Computed values

According to r2SCAN meta-GGA, tetragonal Mg<sub>2</sub>AlNbO<sub>6</sub> (space group No. 87) has a formation energy of -2.82 eV/atom.